{"formula": "gaseous SiEt3Cl⁺", "case": "doublet, cation of: chlorotriethylsilane", "xc": "ωB97X-D3(BJ)", "highest Hirshfeld spin population on one ethyl ligand": 0.66, "Hirshfeld spin population on the Cl atom": 0.05}